According to r²SCAN, ordered PbS₀.₂Se₀.₈ (space group Immm, orthorhombic) (uniaxially strained by +3.6% along [001], zero transverse strain) has a CBM effective mass of 0.16 m_e. According to r²SCAN, ordered PbS₀.₂Te₀.₈ (space group I4/mmm, tetragonal) ((001) in-plane biaxial strain of -1%) has a CBM effective mass of 0.20 m_e. At the vdW-DF2 level, ScLuO₃ (space group R3̄c, rhombohedral) shows a CBM effective mass of 0.76 m_e. According to mBJ, TiSiC2 (space group P63mc) has a CBM effective mass of 0.42 m_e. According to GGA-PBEsol, a sheet of Mo2Se3Te has a CBM effective mass of 0.62 m_e. At the GGA-PBE level, LaBiFe₂O₆ (space group R3, rhombohedral) (remark: doubtful) shows a CBM effective mass of 3.43 m_e. At the PBE+D3 level, ordered Ga₁.₅Al₀.₅O₃ (space group Cm, monoclinic) shows a CBM effective mass of 0.26 m_e. As measured, unstrained CuI (γ, zincblende, F-43m) has an electron mass of 0.3 m_e. At the PBE+D3(BJ) level, CuI (space group P3m1, trigonal) (+2% biaxial strain in (0001), no Poisson relaxation) shows a CBM effective mass of 0.21 m_e. According to LDA, orthorhombic GeS (space group Pnma) (-1.5% biaxial strain in the (100) plane) has a CBM effective mass of 0.24 m_e. According to r²SCAN, Li₅PS₄Cl₂ (space group Amm2, orthorhombic) (+1.5% uniaxial strain parallel to [010]) has a CBM effective mass of 1.19 m_e. At the r²SCAN level, Fe2Se3O9 (space group P63/m) (+3% uniaxial strain along [0001]) (remark: not the ground state) shows a CBM effective mass of 1.92 m_e. At the GLLB-SC level, ScCu2InO4 (space group P-3m1) shows a CBM effective mass of 0.52 m_e.